compound & method & remark & log10 of the rate constant of the forward reaction in s⁻¹ at 200 °C & log10 of the rate constant of the forward reaction in s⁻¹ at 300 °C & log10 of the rate constant of the forward reaction in s⁻¹ at 400 °C & log10 of the site-normalized backward rate constant in s⁻¹ at unit coverages, 300 °C \\
\hline
CH3C(C)CHCCH3(ads) → CH3C(C)CHCCH2(ads) + H(ads) on the Ru(0001) surface & harmonic transition-state theory on rev-vdW-DF2 & this method missed its lab check on barriers & 10.7 & 11.1 & 11.4 & 7.8 \\
reaction Mo((CH3)3CN)2(CH3NCH2)(N(CH3)2)* → Mo((CH3)3CN)2(N(CH3)2)* + CH3NCH2* on Mo(110) & harmonic transition-state theory on r2SCAN+rVV10//rev-vdW-DF2 & the same calculation in rev-vdW-DF2 missed its lab check on barriers; the barrier may be too low, as DFT didn't follow the whole path & 7.4 & 8.3 & 8.9 & -1.5 \\